Computed values

compound	symmetry	case	theory	deepest defect energy level (above the VBM or below the CBM, whichever is closer) [eV]	donor ionisation energy (E_C − E_D) [eV]	acceptor level position above E_v [eV]	defect formation energy of interstitial hydrogen in the +1 charge state for E_F at the top of the valence band [eV]
CuHgZnAlTe4	I-4	interstitial H	r2SCAN+rVV10, against HSE06's band edges	0.74	0.75	0.74	1.16